PBEsol run on ordered Mg0.75Cd0.25S0.5Se0.5 (#35), neutral Se-on-S antisite, 32-atom supercell, referenced to the pure elements finished: formation energy E_f = 0.32 eV
r2SCAN run on Ta3WCo8 (#156), neutral Ta monovacancy (next to 12 Co, 3 Ta and 1 W), 36-atom supercell, referenced to the pure elements (remark: doubtful) finished: formation energy E_f = -0.18 eV
PBEsol run on ordered Cd0.6Hg0.4Te (#8), neutral Cd-on-Hg antisite, 30-atom supercell, referenced to the pure elements finished: formation energy E_f = -0.47 eV
r2SCAN run on Sc2NiIn (P4/mmm), neutral Sc interstitial, 32-atom cell, from the pure elements finished: formation energy E_f = 3.39 eV
PBEsol run on La3Co2In4 (#143), neutral La monovacancy, 27-atom supercell, referenced to the pure elements finished: formation energy E_f = 2.88 eV
r2SCAN run on Nb6O (C2/m), neutral Nb vacancy (site 2 of 2), 28-atom cell, Nb-rich finished: formation energy E_f = 3.20 eV
PBEsol run on La6ZrO12 (#148), neutral O monovacancy (next to 1 Zr), 38-atom supercell, referenced to the pure elements finished: formation energy E_f = -0.22 eV
MACE-MPA-0+D3(BJ) (machine-learned potential) run on ordered Mg2Sn0.5Si0.5O4 (#12), neutral Si-on-Mg antisite (4-fold site), 28-atom supercell, referenced to the pure elements finished: formation energy E_f = 4.38 eV